Calculations on Tc2WV (111) (space group #225) with GGA-PBEsol yield a γ_surf of 3.24 J/m^2.

Calculations on Cr4Ti5GeO18 (space group P-1) with r2SCAN+U yield a formation energy per atom of -2.80 eV atom⁻¹.

With Boltzmann equation in r2SCAN+rVV10, we obtain for Ruddlesden-Popper SnBa2O4 (space group #139) (temperature: 300) a mean κ_lat at T = 300 K obtained by solving the phonon Boltzmann equation with r2SCAN force constants of 6.62 W m-1 K-1, a lattice thermal conductivity along the least conductive direction at 300 K (dispersion-corrected r2SCAN) of 5.41 W m-1 K-1, a lattice thermal conductivity anisotropy κ_max/κ_min at 300 K (dispersion-corrected r2SCAN) of 1.3, a mean phonon Γ/ω (r2SCAN+vdW, 300 K) of 2.3 % and a fractional contribution of intermode tunnelling to κph at T = 300 K from the phonon Boltzmann equation in r2SCAN of 3.14 %.

Calculations on Co2ZrHfSb2 (110) (space group #115) (without spin polarization) with r²SCAN yield a γ_surf of 2.07 J/m^2.

With HSE, we obtain for ZnLuLiP2 (space group #156) a theoretical Eg (direct) of 2.37 eV, a theoretical density of 5.72 g/cm^3 and a decomposition energy (negative if stable) of 36 meV per atom.

Calculations on Cd2PrKS4 (space group #164) with G₀W₀@r2SCAN, before the exciton (remark: 4f levels left out) yield a theoretical Eg (G0W0, no excitonic correction) of 3.18 eV.

Calculations on Sc4NiN4H (space group #71) with Meep, on r2SCAN yield an extinction ratio of the wire grid at 193 nm of 31.5 dB and a TM transmittance of the wire-grid polarizer at 193 nm of 27 %.

Calculations on VCr3B8 (space group Pm) with GGA-PBEsol yield a net magnetization of 0.00 Bohr magnetons per atom.

Calculations on L21 AlHfPd2 with r²SCAN yield an atomic volume of 16.3 Å³/atom.

With Boltzmann equation in PET-OMat, on a structure that the potential relaxed and DFT didn't, we obtain for Ba2PrSb2Br (space group P-3m1) (temperature: 300) an average lattice thermal conductivity at 300 K from the Boltzmann transport equation with a machine-learned potential of 1.14 W m-1 K-1, a phonon thermal conductivity in the direction of highest conductivity at 300 K from Boltzmann transport calculations with an ML potential of 1.42 W m-1 K-1, a smallest principal value of the MLIP-based BTE lattice thermal conductivity tensor at 300 K of 0.60 W m-1 K-1, a ratio of maximum to minimum directional lattice thermal conductivity at 300 K from the Boltzmann transport equation with a machine learning interatomic potential of 2.37, a mean phonon thermal conductivity κph at 300 K for isotopically pure material (Boltzmann transport, machine-learned force field) of 1.15 W m-1 K-1 and an average fractional linewidth Γ/ω at T = 300 K from the phonon BTE with an ML potential of 3.20 %.

Calculations on SnCa2SiO4IBr (space group #2) with HSE yield a theoretical Eg of 4.36 eV.

With AMSET without the carriers' screening of phonons (r2SCAN's bands fitted to HSE06's, with spin-orbit coupling), we obtain for Ga2AuCuTe4 (space group #7) (temperature: 600, bands: hse06, carriers: holes, doping: 19) a Seebeck coefficient calculated with AMSET at 600 K and a hole concentration of 10¹⁹ cm⁻³ of 346 μV/K, a p-type PF_max (AMSET, 600 K) of 22.7 μW/(cm K²), a doping-optimised p-type AMSET power factor along the most favourable axis at 600 K of 25.2 μW/(cm K²), a thermoelectric power factor (PF) anisotropy ratio, best/worst axis, with hole doping optimized for the best axis (AMSET, T = 600 K) of 1.2 and a maximum p-type thermoelectric figure of merit at 600 K (assumed κL) of 0.78.